Computed values

compound & case & functional & remark & O(film)–B(electrode) contacts per unit interface area [per nm²] & d_min(O_film–B_electrode) [angstrom] & average contact length d_avg from oxygen in the film to boron in the electrode [angstrom] & Hf(film)–B(electrode) contacts per unit interface area [per nm²] & d_min(Hf_film–B_electrode) [angstrom] & average contact length d_avg from hafnium in the film to boron in the electrode [angstrom] \\
\hline
zero-bias junction of FE Hf0.5Zr0.5O2(001) (Pca2_1) with B-terminated TiB2(0001) on both sides & 8 cation planes thick, ordered alloy, AlB2-type TiB2 strained to fit the film, abrupt single-domain model, polarization counted from cubic fluorite, at the interface that the polarization points toward & r2SCAN+rVV10 & not checked against measurements; the film reconstructed here & 5.0 & 1.50 & 1.52 & 16.4 & 2.50 & 2.73 \\
zero-bias junction of FE HfO2(001) (Pca2_1) with B-terminated ZrB2(0001) on both sides & 8 cation planes thick, AlB2-type ZrB2 strained to fit the film, abrupt single-domain model, polarization counted from cubic fluorite, at the interface that the polarization points away from & r2SCAN+rVV10 & not checked against measurements & 15.3 & 1.49 & 1.53 & 24.2 & 2.45 & 2.79 \\